Simulation summary

compound & case & functional & remark & result \\
\hline
otherwise clean germanium(001)-2×1, strained by −3.0% in-plane & reaction SiH2Cl* → SiHCl* + H* (decomposition of an adsorbed fragment; the group's H moves to a surface Ge atom that is two bonds from its site, and its Si atom bonds to a surface Ge atom that is two bonds from its site) at the two atoms of one dimer (Ge-SiH2Cl and Ge-Cl), 2.41 nm² cell & r2SCAN+rVV10 & a state with two lone dangling bonds may have a lower, spin-polarized form & H–Ge distance for the bond formed in the reaction, in the product 1.54 angstrom; Si–Ge distance for the bond formed in the reaction, in the product 2.43 angstrom \\
otherwise clean Si0.5Ge0.5(001)-2×1, strained to the lattice of Si (−2.0%) & reaction NH* → N* + H* (decomposition of an adsorbed fragment; the group's H moves to a surface Ge atom that is bonded to its site) bridging neighbouring atoms of two dimers in one row (Si and Si), 2.36 nm² cell & r2SCAN+rVV10 & one random arrangement of the alloy; the surface rearranged as it relaxed & H–Ge distance for the bond formed in the reaction, in the product 1.53 angstrom \\